Al2ZnP2I2 (P1) / DFT (r2SCAN) (remark: doubtful: it includes the strain energy of another functional's geometry) / heat of formation: -0.44 eV/atom
SnTiSr2O6 (Amm2) / LDA+U (remark: doubtful) / atomic volume: 12.4 Å3/atom
LaInBi (I41md) / DFT-PBE / electronic density of states near the Fermi level (within about 0.2 eV): 0.539 states/eV per atom
Ge2Ga2O5 (P-3m1) / rev-vdW-DF2 / directionally averaged hole effective mass (harmonic mean): 1.075 mₑ